[DFT-r2SCAN] (10-1) X2-Lu2SiO5 surface: surface energy per unit area = 1.15 J/m2
[DFT-r2SCAN] FeY11F36 (space group P1, No. 1): G-modulus = 48 GPa, Young modulus = 129 GPa